1. OH-terminated amorphous HfO2 (6.7 OH nm⁻²), reaction triazole → C2H2N3* + H* (by N-H scission; triazole = 1,2,4-triazole), supercell area 1.19 nm², p_gas = 10 Pa: transition-state theory on r²SCAN+rVV10 (remark: this method missed its lab check on sticking probabilities; one patch of a glass that a learned potential made; with estimated vibrations) log10 of the forward prefactor in s⁻¹ at 250 °C, with the adsorbed state as the initial state 12.8, log10[k(250 °C)/s⁻¹] for the adsorbed precursor state reacting 9.7
2. amorphous Si3N4 with 4.3 NH2 and 4.3 NH per nm², carrying the product of Ru(dmbd)(CO)3 → Ru(dmbd)(CO)2* + CO, reaction Ru(dmbd)(CO)2* + H2 → Ru(dmbd)(CO)(H2)* + CO (with the co-reactant's H-H bond parted), supercell area 1.16 nm², p_gas = 10 Pa: transition-state theory on r²SCAN+rVV10 (remark: not checked against measurements; its edge-sharing tetrahedra may be unusually reactive; one patch of a glass that a learned potential made; the ligand could probably leave far faster unaided; the slab has a lower form; with estimated vibrations) log10 of the forward prefactor in s⁻¹ at 250 °C, with the adsorbed state as the initial state 10.7, log10[k(250 °C)/s⁻¹] for the adsorbed precursor state reacting -9.6
3. OH-terminated amorphous SiO2 (4.1 OH nm⁻²), reaction O-H* + Ru(cymene)(chd) → O-Ru(chd)(cymene·H)* (Ru(cymene)(chd) = (1,3-cyclohexadiene)(p-cymene)ruthenium) at a full inhibitor layer of acetic acid (bound by AcOH + OH* → C2H3O2* + H2O; 3.4 per nm²), supercell area 1.45 nm², p_gas = 10 Pa: transition-state theory on r²SCAN+rVV10 (remark: not checked against measurements; an unconfirmed saddle; one patch of a glass that a learned potential made; the slab has a lower form; with estimated vibrations) log10 of the forward prefactor in s⁻¹ at 250 °C, with the adsorbed state as the initial state 12.2, log10[k(250 °C)/s⁻¹] for the adsorbed precursor state reacting -14.0
4. clean TiN(100) surface, reaction Ru(tmm)(CO)3 → Ru(tmm)(CO)2* + CO* (Ru(tmm)(CO)3 = tricarbonyl(trimethylenemethane)ruthenium) at a full inhibitor layer of butanethiol (bound by BuSH → C4H9S* + ½ H2; 5.6 per nm²), supercell area 1.78 nm², p_gas = 10 Pa: transition-state theory on r²SCAN+rVV10 (remark: not checked against measurements; from a constrained structure, not a true saddle; its electronic state is in doubt; the inhibitors move aside, over an unknown barrier; the reference layer relaxed to a lower form; with estimated vibrations) log10 of the forward prefactor in s⁻¹ at 250 °C, with the adsorbed state as the initial state 11.3, log10[k(250 °C)/s⁻¹] for the adsorbed precursor state reacting -44.1
5. clean (110) surface of tungsten, reaction HfCp(NMe2)3 → Hf(C5H5)(NMe2)2* + NMe2* (HfCp(NMe2)3 = (cyclopentadienyl)tris(dimethylamido)hafnium) at a full inhibitor layer of butylamine (bound by BuNH2 → C4H10N* + ½ H2; 6.1 per nm²), less one molecule per cell,, supercell area 1.48 nm², p_gas = 10 Pa: transition-state theory on r²SCAN+rVV10 (remark: not checked against measurements; from a constrained structure, not a true saddle; with estimated vibrations) log10 of the forward prefactor in s⁻¹ at 250 °C, with the adsorbed state as the initial state 8.2, log10[k(250 °C)/s⁻¹] for the adsorbed precursor state reacting -64.1
6. OH-terminated amorphous Al2O3 (7.2 OH nm⁻²), reaction O-[C3H9Si]* + Mo(NtBu)2(NMe2)2 → O-Mo(NtBu)2(NMe2)* + [C3H9Si]NMe2 (Mo(NtBu)2(NMe2)2 = bis(tert-butylimido)bis(dimethylamido)molybdenum) at a full inhibitor layer of (dimethylamino)trimethylsilane (bound by SiMe3(NMe2) + H* → SiC3H9* + C2H7N; 2.7 per nm²), less one molecule per cell,, supercell area 1.11 nm², p_gas = 10 Pa: transition-state theory on r²SCAN+rVV10 (remark: not checked against measurements; crowded by its periodic images; one patch of a glass that a learned potential made; the slab has a lower form; with estimated vibrations) log10 of the forward prefactor in s⁻¹ at 250 °C, with the adsorbed state as the initial state 10.2, log10[k(250 °C)/s⁻¹] for the adsorbed precursor state reacting -5.8
7. clean (0001) surface of ruthenium, reaction Hf(OtBu)4 → Hf(OtBu)3* + OtBu* (Hf(OtBu)4 = tetrakis(tert-butoxo)hafnium) at a full inhibitor layer of butanethiol (bound by BuSH → C4H9S* + ½ H2; 5.7 per nm²), less one molecule per cell,, supercell area 1.57 nm², p_gas = 10 Pa: transition-state theory on r²SCAN+rVV10 (remark: not checked against measurements; from a constrained structure, not a true saddle; the inhibitors move aside, over an unknown barrier; with estimated vibrations) log10 of the forward prefactor in s⁻¹ at 250 °C, with the adsorbed state as the initial state 11.8, log10[k(250 °C)/s⁻¹] for the adsorbed precursor state reacting -52.8
8. clean (111) surface of copper, reaction [C2H5O]* + Ru(EtCp)2 → EtCp* + [C2H5O]Ru(EtCp) (Ru(EtCp)2 = bis(ethylcyclopentadienyl)ruthenium) at a full inhibitor layer of ethanol (bound by EtOH → C2H5O* + ½ H2; 4.7 per nm²), supercell area 1.48 nm², p_gas = 10 Pa: transition-state theory on r²SCAN+rVV10 (remark: not checked against measurements; from a constrained structure, not a true saddle; with estimated vibrations) log10 of the forward prefactor in s⁻¹ at 250 °C, with the adsorbed state as the initial state 13.9, log10[k(250 °C)/s⁻¹] for the adsorbed precursor state reacting -8.7